| Compound | System | Method | Remark | Result |
|---|---|---|---|---|
| W at the Σ13(431)[-111] symmetric tilt GB in bcc Mo | solute concentration per unit boundary area: 0.99 nm⁻² | PBEsol | the same calculation in r2SCAN missed its lab check; the solute's site lies off the boundary plane | strongest-binding-site segregation energy, relative to the most stable site in bulk Mo (negative if bound) 0.02 eV |
| NH3-covered Si-terminated Mo5Si3(110) | supercell area of 1.01 nm² | r²SCAN+rVV10//rev-vdW-DF2 | not checked against measurements; a forced packing, past saturation | average binding energy per adsorbate at 6.0 per nm², with negative meaning bound -0.37 eV |
| surface reaction W(N(CH3)2)_ads → W_ads + N(CH3)2_ads on W(110) | - | harmonic transition-state theory on r²SCAN+rVV10//rev-vdW-DF2 | the same calculation in rev-vdW-DF2 missed its lab check on barriers | log10(kf/s⁻¹) at 200 °C 6.5; log10(kf/s⁻¹) at 300 °C 7.7; log10(kf/s⁻¹) at 400 °C 8.5; log10 of the reverse rate coefficient in s⁻¹ per surface site at 300 °C, for unit coverages of the reacting species 5.9 |
| oxygen vacancy (V_O) in amorphous indium gallium zinc oxide with In:Ga:Zn = 2:1:1 | sample #8 (171 atoms), Fermi level at the CBM, relative to ½O2 | DD-PBE0 | a learned potential made the glass; not checked against measurements | E_f at the most stable site (q = +2) 2.43 eV; E_f at the most stable site (q = 0) 2.37 eV |
| aqueous cleavage of the Si-H bond of Si(OSiH3)3-H (a cluster model of silicon's native oxide) by water (helped by NH3) | plus 3 explicit H2O, etchant conc. 1 M, proceeding associatively | r²SCAN-D4/SMD//B3LYP-D4 | this method missed its lab check; the change with temperature is unreliable | log10 of the per-bond transition state theory rate in s⁻¹ at 80 °C in 1 M etchant 2.3 |
| the gas-phase dissociation Se(OMe)2⁺ → Se(OMe) + OCH3⁺ (rearranged) | - | ωB97M-V//ωB97X-D3(BJ) | not checked against measurements | dissociation energy D_0 1.31 eV |
| gas-phase reaction Sr(OAc)2 → Sr(OAc) + OAc | - | a collision-limit estimate on r²SCAN-D4//PBE0-D3(BJ) | not checked against measurements | log10 of the upper limit to the high-pressure-limit rate constant (s⁻¹) at 200 °C -35.6; log10 of the upper limit to the high-pressure-limit rate constant (s⁻¹) at 300 °C -26.0; log10 of the upper limit to the high-pressure-limit rate constant (s⁻¹) at 400 °C -19.2 |
| amorphous SiO2 with 2.1 OSiMe3 and 2.1 OH per nm² | recoil ejection of CH3 from the surface, kick along the outward normal to the group CH3 as a whole, which has 1 C-Si bond to the surface and whose C lies 0.92 Å below the highest atom, 1.45 nm² cell at 0 K, one trajectory after a recoil of 4.962 eV | r²SCAN molecular dynamics | a learned potential made the glass | CH3 kinetic energy perpendicular to the surface at 6.7 fs 3.99 eV; CH3 kinetic energy perpendicular to the surface at 14.48 fs 2.49 eV; CH3 kinetic energy perpendicular to the surface at 25.83 fs 1.15 eV; CH3 kinetic energy perpendicular to the surface at 40.74 fs 0.54 eV; CH3 kinetic energy perpendicular to the surface at 63.24 fs 0.26 eV |